Crystal  Symmetry  Case  Theory  Remark  Result  measured
Re$_{2}$U  P6$_{3}$/mmc, hexagonal  -  DFT-HSE06  doubtful: it includes the strain energy of another functional's geometry  ΔH$_{f}$ 0.01 eV/atom  -
ZnAu$_{2}$Ni  P4mm, tetragonal  (110)-oriented surface, 4.0 Å slab  DFT-HSE06  -  WF 4.82 eV  -
Sr$_{8}$N$_{4}$O  F-43m, cubic  -  DFT-PBEsol  -  elastic stiffness coefficient c$_{44}$ 28.07 GPa; polycrystalline Poisson's ratio ν (Hill average) 0.324; aggregate compressional wave velocity V$_{P}$ 4.148 km s⁻¹; aggregate shear-wave velocity V$_{S}$ 2.118 km s⁻¹; Θ$_{D}$ (elastic) 243.4 K  -
MoSSe  Pnnm  sheet, 1 layer  DFT (LDA)  -  ionization potential 5.83 eV  -
vanadium  Im-3m, cubic  (111)-oriented surface, 7.7 Å slab  DFT-PBEsol  -  WF 3.83 eV  V (Im-3m): work function = 4.13 eV (thermionic emission)
Pd$_{4}$PtMg  Cmmm, orthorhombic  (100)-oriented surface, 3.9 Å slab  DFT-r2SCAN  -  WF 4.71 eV  -
Sn$_{2}$Co$_{3}$  R-3m, rhombohedral  -  DFT-r2SCAN  -  density of states N(E) averaged over approximately E$_{F}$ ± 0.4 eV 0.563 states/eV per atom; degree of spin polarisation around E$_{F}$ -36.00 %; maximum spin magnetic moment on a single atom 1.613 Bohr magnetons  -
CuPdSr$_{2}$As$_{2}$  P-6m2, hexagonal  (11-20)-oriented surface, 6.3 Å slab  DFT-HSE06  -  density of states N(E) averaged over approximately E$_{F}$ ± 0.2 eV 0.302 states/eV per atom  -
Rh$_{6}$Mn$_{2}$B  Fm-3m, cubic  (111)-oriented surface, 8.9 Å slab  PET-OMat-S (machine-learned potential)  -  surface formation energy 1.76 J m-2  -
Sc4In4Te3Se5  Cm  -  MACE-MPA-0 (machine-learned potential)  -  cell volume per atom 28.0 Å³/atom  -
lithium gallium oxide  I-42d, tetragonal  (110)-oriented surface, 6.3 Å slab  DFT-HSE06  -  surface formation energy 1.32 J m-2  -
Co$_{3}$FeB$_{4}$  Pm, monoclinic  neutral vacant Fe site, periodic cell with 32 atoms  PBEsol+DMFT  -  highest long-lived on-site d-electron moment in the paramagnetic (PM) phase 0.712 Bohr magnetons; maximum instantaneous local moment of a d shell 1.814 Bohr magnetons  -
Sb2Se3  P21/m  (010) surface, 8.0 Å film  DFT-r2SCAN  -  EA 3.92 eV  Sb2Se3 (Pnma): electron affinity = 4.15 eV
Mo2WPt6CuNi2  Cmmm  -  MACE-MPA-0 (machine-learned potential)  -  cell volume per atom 14.6 Å³/atom  -
Y$_{3}$Sb$_{2}$Se  P-3m1, trigonal  (11-20)-oriented surface, 4.2 Å slab  r2SCAN+D3(BJ)-ATM  doubtful: it includes the strain energy of another functional's geometry  surface formation energy 1.04 J m-2  -
Ni$_{2}$PtCo  I4/mmm, tetragonal  (100)-oriented surface, 3.6 Å slab  DFT-HSE06  -  density of states N(E) averaged over approximately E$_{F}$ ± 0.2 eV 0.234 states/eV per atom; degree of spin polarisation around E$_{F}$ 17.65 %; maximum spin magnetic moment on a single atom 2.477 Bohr magnetons  -